HSE06 run on rhombohedral CuLuO2 in R-3m, No. 166 finished: calculated Eg = 3.85 eV
BEEF-vdW run on tetragonal BeSr3N2O in P4/mmm, No. 123, (110) facet, 7.9-Å-thick slab finished: calculated Eg = 0.67 eV
HSE06 run on MgCd3STe3 in P3m1 finished: calculated Eg = 1.63 eV
PBEsol run on Ba2In2AsP in Pmn21 finished: calculated Eg = 0.00 eV